DFT results

Calculations on an ordered monolayer of the phosphonic acid C11H25O4P (R-PO(OH)2 → RPO3H* + ½ H2, R = 11-hydroxyundecyl) on bare W(110) (4.04 molecules per nm², 2 per cell) with BEEF-vdW on rev-vdW-DF2 geometries (remark: this kind of calculation missed its lab check; such changes were mostly too negative) yield a work function shift ΔΦ on coating of -2.95 eV.